DFT results

With r2SCAN+rVV10, we obtain for orthorhombic CsCuO (space group Cmcm) a high-frequency edge of the phonon DOS of 657 cm^-1, a zone-center wavenumber ν_LO of the highest longitudinal mode of 657 cm^-1, an average phonon wavenumber of 211 cm^-1, an equivalent Debye temperature for the first phonon frequency moment of 405 K, a largest gap in the vibrational density of states (VDOS) of 200 cm^-1 and a ZPE of 39.3 meV per atom. With r2SCAN+U, we obtain for rhombohedral SrCo2(AsO4)2 (space group R-3) a high-frequency edge of the phonon DOS of 925 cm^-1, a zone-center wavenumber ν_LO of the highest longitudinal mode of 921 cm^-1, an average phonon wavenumber of 368 cm^-1, an equivalent Debye temperature for the first phonon frequency moment of 706 K, a largest gap in the vibrational density of states (VDOS) of 241 cm^-1 and a ZPE of 68.5 meV per atom. Calculations on AgZn2GaO4 (space group I-42m) with r²SCAN yield a high-frequency edge of the phonon DOS of 664 cm^-1, a zone-center wavenumber ν_LO of the highest longitudinal mode of 664 cm^-1, an average phonon wavenumber of 307 cm^-1, an equivalent Debye temperature for the first phonon frequency moment of 590 K, a largest gap in the vibrational density of states (VDOS) of 72 cm^-1 and a ZPE of 57.2 meV per atom. Calculations on monoclinic Mg3MoN4 (space group C2/m) with r²SCAN yield a high-frequency edge of the phonon DOS of 916 cm^-1, a zone-center wavenumber ν_LO of the highest longitudinal mode of 916 cm^-1, an average phonon wavenumber of 419 cm^-1, an equivalent Debye temperature for the first phonon frequency moment of 804 K, a largest gap in the vibrational density of states (VDOS) of 61 cm^-1 and a ZPE of 78.0 meV per atom. Calculations on pyrite-type SnO2 with r²SCAN yield a high-frequency edge of the phonon DOS of 693 cm^-1, a zone-center wavenumber ν_LO of the highest longitudinal mode of 693 cm^-1, an average phonon wavenumber of 382 cm^-1, an equivalent Debye temperature for the first phonon frequency moment of 733 K, a largest gap in the vibrational density of states (VDOS) of 76 cm^-1 and a ZPE of 71.1 meV per atom. Experiment gives SnO2 (rutile, P42/mnm) a Debye temperature of 554.8 K (298 K, from elastic constants, Hill average of measured single-crystal constants). Calculations on Sr4HfO6 (space group R-3c) with r²SCAN yield a high-frequency edge of the phonon DOS of 631 cm^-1, an average phonon wavenumber of 260 cm^-1, an equivalent Debye temperature for the first phonon frequency moment of 498 K, a largest gap in the vibrational density of states (VDOS) of 58 cm^-1, a ZPE of 48.3 meV per atom and a specific isochoric heat capacity c_v at T = 298 K of 0.376 J/(g K). With r²SCAN, we obtain for cubic AlCr4S8 (space group F-43m) a high-frequency edge of the phonon DOS of 441 cm^-1, an average phonon wavenumber of 243 cm^-1, an equivalent Debye temperature for the first phonon frequency moment of 467 K, a largest gap in the vibrational density of states (VDOS) of 32 cm^-1, a ZPE of 45.3 meV per atom and a specific isochoric heat capacity c_v at T = 298 K of 0.580 J/(g K). Calculations on tetragonal FeCrTeO6 (space group P42nm) with r2SCAN+U yield a high-frequency edge of the phonon DOS of 778 cm^-1, an average phonon wavenumber of 412 cm^-1, an equivalent Debye temperature for the first phonon frequency moment of 791 K, a largest gap in the vibrational density of states (VDOS) of 41 cm^-1, a ZPE of 76.7 meV per atom and a specific isochoric heat capacity c_v at T = 298 K of 0.484 J/(g K).